DFT results

According to RPBE on r2SCAN geometries, Ga migration by the vacancy mechanism in IrSi (Pnma) (on Si's site, paired with a vacancy of Si, axes b < a < c, rich limits set by the pure elements or spontaneous vacancies, ignoring other compounds) (remark: the same calculation in r2SCAN missed its lab check; diffusion in real samples may be far faster) has an E_a for diffusion, equilibrium c_v, Ir-rich of 2.85 eV and an E_a for diffusion, equilibrium c_v, Si-rich of 4.18 eV.
According to optB86b-vdW on r2SCAN geometries, chromium diffusing by the vacancy mechanism in molybdenum monocarbide (P-6m2) (Mo-site species + V_Mo pair, chemical-potential range cut off by elemental precipitation or spontaneous vacancies, stability against other compounds not imposed) (remark: the same calculation in r2SCAN missed its lab check; diffusion in real samples may be far faster) has an E_a for diffusion, equilibrium c_v, Mo-rich of 9.12 eV and an E_a for diffusion, equilibrium c_v, C-rich of 8.67 eV.
At the RPBE on r2SCAN geometries level, lithium diffusing by the vacancy mechanism in hafnium carbide (Fm-3m) (Hf-site species + V_Hf pair, chemical-potential range cut off by elemental precipitation or spontaneous vacancies, stability against other compounds not imposed) (remark: the same calculation in r2SCAN missed its lab check; diffusion in real samples may be far faster) shows an E_a for diffusion, equilibrium c_v, Hf-rich of 9.63 eV and an E_a for diffusion, equilibrium c_v, C-rich of 8.51 eV.
At the PBEsol on r2SCAN geometries level, germanium diffusing by the vacancy mechanism in ditungsten carbide (P-31m) (W-site species + V_W pair, chemical-potential range cut off by elemental precipitation or spontaneous vacancies, stability against other compounds not imposed) (remark: the same calculation in r2SCAN missed its lab check; diffusion in real samples may be far faster) shows an E_a for diffusion, equilibrium c_v, W-rich of 3.74 eV and an E_a for diffusion, equilibrium c_v, C-rich of 3.64 eV.
At the r2SCAN level, scandium diffusing by the vacancy mechanism in hafnium diboride (P6/mmm) (Hf-site species + V_Hf pair, chemical-potential range cut off by elemental precipitation or spontaneous vacancies, stability against other compounds not imposed) (remark: this method missed its lab check; may not be converged with the cell's size; diffusion in real samples may be far faster) shows an E_a for diffusion, equilibrium c_v, Hf-rich of 11.31 eV and an E_a for diffusion, equilibrium c_v, B-rich of 8.10 eV.
At the optB86b-vdW on r2SCAN geometries level, nickel diffusing by the vacancy mechanism in silver (Fm-3m) (occupying the Ag lattice site, associated with a missing Ag atom) (remark: the same calculation in r2SCAN missed its lab check on differences between solutes) shows a diffusion activation energy at the equilibrium vacancy concentration of 1.91 eV and a Q at fixed vacancy concentration of 0.96 eV.
According to PBEsol on r2SCAN geometries, indium diffusing by the vacancy mechanism in niobium nitride (P-6m2) (N-site species + V_N pair, chemical-potential range cut off by elemental precipitation or spontaneous vacancies, stability against other compounds not imposed) (remark: the same calculation in r2SCAN missed its lab check; diffusion in real samples may be far faster) has an E_a for diffusion, equilibrium c_v, Nb-rich of 4.39 eV and an E_a for diffusion, equilibrium c_v, N-rich of 7.05 eV.
At the PBEsol on r2SCAN geometries level, ruthenium diffusing by the vacancy mechanism in Mo3Al (Pm-3n) (Mo-site species + V_Mo pair, chemical-potential range cut off by elemental precipitation or spontaneous vacancies, stability against other compounds not imposed) (remark: the same calculation in r2SCAN missed its lab check; an upper bound; diffusion in real samples may be far faster) shows an E_a for diffusion, equilibrium c_v, Mo-rich of 6.38 eV and an E_a for diffusion, equilibrium c_v, Al-rich of 6.06 eV.
According to RPBE on r2SCAN geometries, magnesium diffusing by the vacancy mechanism in dinickel silicide (Pnma) (at a Ni lattice site with a paired Ni vacancy, cell axes ordered b < a < c, rich limits bounded by the pure elements or by spontaneously forming vacancies, no competing compounds included) (remark: the same calculation in r2SCAN missed its lab check; diffusion in real samples may be far faster) has an E_a for diffusion, equilibrium c_v, Ni-rich of 2.28 eV and an E_a for diffusion, equilibrium c_v, Si-rich of 1.51 eV.
According to PBEsol on r2SCAN geometries, V migration by the vacancy mechanism in TiB2 (P6/mmm) (on Ti's site, paired with a vacancy of Ti, rich limits set by the pure elements or spontaneous vacancies, ignoring other compounds) (remark: the same calculation in r2SCAN missed its lab check; may not be converged with the cell's size; diffusion in real samples may be far faster) has an E_a for diffusion, equilibrium c_v, Ti-rich of 11.72 eV and an E_a for diffusion, equilibrium c_v, B-rich of 8.33 eV.
At the r2SCAN level, Mg migration by the vacancy mechanism in Ti2AlN (P63/mmc) (on Al's site, paired with a vacancy of Al) (remark: this method missed its lab check; diffusion in real samples may be far faster) shows an E_a for diffusion, equilibrium c_v, vs. bulk Al of 4.12 eV.
According to RPBE on r2SCAN geometries, germanium diffusing by the vacancy mechanism in Ni2Al3 (P-3m1) (Al-site species + V_Al pair, chemical-potential range cut off by elemental precipitation or spontaneous vacancies, stability against other compounds not imposed) (remark: the same calculation in r2SCAN missed its lab check; an upper bound; diffusion in real samples may be far faster) has an E_a for diffusion, equilibrium c_v, Ni-rich of 2.40 eV and an E_a for diffusion, equilibrium c_v, Al-rich of 3.39 eV.
According to PBEsol on r2SCAN geometries, lanthanum diffusing by the vacancy mechanism in ruthenium monosilicide (Pm-3m) (Si-site species + V_Si pair, chemical-potential range cut off by elemental precipitation or spontaneous vacancies, stability against other compounds not imposed) (remark: the same calculation in r2SCAN missed its lab check; diffusion in real samples may be far faster) has an E_a for diffusion, equilibrium c_v, Ru-rich of 1.58 eV and an E_a for diffusion, equilibrium c_v, Si-rich of 2.50 eV.
At the r2SCAN level, sodium diffusing by the vacancy mechanism in Ti2CN (I41/amd) (alloy with ordered site occupancy, diffusing atom at a Ti lattice site, forming a pair with a missing Ti atom) (remark: this method missed its lab check; diffusion in real samples may be far faster) shows an E_a for diffusion, equilibrium c_v, vs. bulk Ti of 9.84 eV.
At the RPBE on r2SCAN geometries level, chromium diffusing by the vacancy mechanism in osmium (P63/mmc) (occupying the Os lattice site, associated with a missing Os atom) (remark: the same calculation in r2SCAN missed its lab check on differences between solutes) shows a diffusion activation energy at the equilibrium vacancy concentration of 5.93 eV and a Q at fixed vacancy concentration of 2.86 eV.
According to r2SCAN, tin diffusing by the vacancy mechanism in dimolybdenum carbide (Pbcn) (Mo-site substitution plus Mo vacancy, a < c < b cell convention, element-rich limits at the elemental phases or spontaneous vacancy onset, ignoring other compounds) (remark: this method missed its lab check; diffusion in real samples may be far faster) has an E_a for diffusion, equilibrium c_v, Mo-rich of 4.93 eV and an E_a for diffusion, equilibrium c_v, C-rich of 4.68 eV.
According to optB86b-vdW on r2SCAN geometries, zinc diffusing by the vacancy mechanism in titanium monosilicide (Pnma) (Si-site substitution plus Si vacancy, b < c < a cell convention, element-rich limits at the elemental phases or spontaneous vacancy onset, ignoring other compounds) (remark: the same calculation in r2SCAN missed its lab check; diffusion in real samples may be far faster) has an E_a for diffusion, equilibrium c_v, Ti-rich of 4.11 eV and an E_a for diffusion, equilibrium c_v, Si-rich of 5.65 eV.
At the optB86b-vdW on r2SCAN geometries level, hafnium diffusing by the vacancy mechanism in palladium silicide (P-62m) (Pd-site species + V_Pd pair, chemical-potential range cut off by elemental precipitation or spontaneous vacancies, stability against other compounds not imposed) (remark: the same calculation in r2SCAN missed its lab check; the whole cell distorts, so it may depend on the cell's size; diffusion in real samples may be far faster) shows an E_a for diffusion, equilibrium c_v, Pd-rich of 2.93 eV and an E_a for diffusion, equilibrium c_v, Si-rich of 1.92 eV.
At the optB86b-vdW on r2SCAN geometries level, potassium diffusing by the vacancy mechanism in zirconium (P63/mmc) (occupying the Zr lattice site, associated with a missing Zr atom) (remark: the same calculation in r2SCAN missed its lab check on differences between solutes) shows a diffusion activation energy at the equilibrium vacancy concentration of 2.52 eV and a Q at fixed vacancy concentration of 0.35 eV.
According to optB86b-vdW on r2SCAN geometries, silver diffusing by the vacancy mechanism in gold (Fm-3m) (occupying the Au lattice site, associated with a missing Au atom) (remark: the same calculation in r2SCAN missed its lab check on differences between solutes) has a diffusion activation energy at the equilibrium vacancy concentration of 1.21 eV and a Q at fixed vacancy concentration of 0.60 eV.
According to PBEsol on r2SCAN geometries, zirconium diffusing by the vacancy mechanism in titanium silicon carbide (P63/mmc) (occupying the Si lattice site, associated with a missing Si atom) (remark: the same calculation in r2SCAN missed its lab check; diffusion in real samples may be far faster) has an E_a for diffusion, equilibrium c_v, vs. bulk Si of 3.54 eV.
At the PBEsol on r2SCAN geometries level, Fe migration by the vacancy mechanism in ZrN (Fm-3m) (on N's site, paired with a vacancy of N, rich limits set by the pure elements or spontaneous vacancies, ignoring other compounds) (remark: the same calculation in r2SCAN missed its lab check; diffusion in real samples may be far faster) shows an E_a for diffusion, equilibrium c_v, Zr-rich of 2.69 eV and an E_a for diffusion, equilibrium c_v, N-rich of 5.66 eV.
At the r2SCAN level, yttrium diffusing by the vacancy mechanism in ScAl (Pm-3m) (Sc-site species + V_Sc pair, chemical-potential range cut off by elemental precipitation or spontaneous vacancies, stability against other compounds not imposed) (remark: this method missed its lab check; the whole cell distorts, so it may depend on the cell's size; an upper bound; diffusion in real samples may be far faster) shows an E_a for diffusion, equilibrium c_v, Sc-rich of 2.80 eV and an E_a for diffusion, equilibrium c_v, Al-rich of 1.82 eV.
At the r2SCAN level, Rh migration by the vacancy mechanism in RhAl (Pm-3m) (self-diffusion, rich limits set by the pure elements or spontaneous vacancies, ignoring other compounds) (remark: this method missed its lab check; diffusion in real samples may be far faster) shows an E_a for diffusion, equilibrium c_v, Rh-rich of 5.35 eV and an E_a for diffusion, equilibrium c_v, Al-rich of 3.57 eV.